Computed values

* orthorhombic Ga₅NP₄ in Imm2: PET-MAD-S 1.6 (machine-learned potential) B_0 91 GPa
* monoclinic VWO₅ in C2/c: PET-OMat-S (machine-learned potential) B_0 61 GPa
* tetragonal Na₂AgCl₃ in I4/mmm: AM05 B_0 28 GPa
* triclinic Zn₃As₂O₈ in P1̄: PBEsol B_0 75 GPa
* monoclinic SrIn₂P₂ in C2/m: r²SCAN B_0 57 GPa
* monoclinic CoNi₂Sn₄ in C2/m: PBEsol B_0 119 GPa
* tetragonal NbV₅Ni₂ in P4̄m2: PBEsol B_0 212 GPa
* trigonal ZrGe₂O₆ in P3̄1m: PBEsol B_0 225 GPa
* monoclinic LiNbSO in C2/m: MACE-MPA-0+D3(BJ) (machine-learned potential) B_0 115 GPa
* CdAl4As2P2S in Pm: PET-OMAD-S (machine-learned potential) B_0 72 GPa
* tetragonal Sr₄Au₄BiSb in P4/m: PBEsol B_0 50 GPa
* monoclinic Nb₃MoCo₄Si₄ in Pm: PET-OMat-S (machine-learned potential) B_0 216 GPa
* Au4InBi in Cmcm: PBEsol (remark: doubtful: it relaxed to a cell whose proportions differ from the given one's by over 8%) B_0 107 GPa
* tetragonal Au₄Ag in I4/m: PBEsol B_0 163 GPa
* tetragonal V₂In in I4/mmm: HISS B_0 158 GPa
* trigonal TiNbCAs in P3̄m1: PBEsol B_0 204 GPa
* tetragonal MnFe₃Pt₂Al₆ in I4mm: PET-OMat-S (machine-learned potential) B_0 169 GPa
* orthorhombic NbRhP in Pnma: r²SCAN B_0 246 GPa
* Hf3RhCo2 in P4/mmm: SevenNet-l3i5 (machine-learned potential) B_0 167 GPa
* Na4Y2ScInSe8 in C2/m: PET-OMat-S (machine-learned potential) B_0 38 GPa
* tetragonal Nb₄Ru₄C₃N in I4mm: r²SCAN B_0 294 GPa
* cubic RuRhAlSi in F4̄3m: PBEsol B_0 242 GPa
* tetragonal AgZn₂AlS₄ in I4̄2m: r²SCAN B_0 76 GPa
* tetragonal TiNbGe in P4/nmm: PET-OMat-S (machine-learned potential) B_0 153 GPa
* monoclinic Co₄P₄Te₃Se in Pc: HSE06 B_0 123 GPa
* trigonal ZrTiVN₃ in P3m1: PET-OMAD-S (machine-learned potential) B_0 263 GPa
* hexagonal Re₃CdGe₂ in P6/mmm: r²SCAN B_0 197 GPa
* hexagonal Ba₆Mg₆In₄GaGe in P6̄2m: r²SCAN (remark: doubtful: it relaxed to a cell whose proportions differ from the given one's by over 8%) B_0 28 GPa
* Re2SeTe3 in P-1: SevenNet-0+D3(BJ) (machine-learned potential) B_0 44 GPa
* monoclinic strontium metavanadate (SrV₂O₆) in C2/m: PBEsol B_0 69 GPa
* cubic ScAl₃N₄ in P4̄3m: PET-OMat-S (machine-learned potential) B_0 170 GPa
* Nb2WMoC4 in P3m1: PET-OMat-S (machine-learned potential) B_0 311 GPa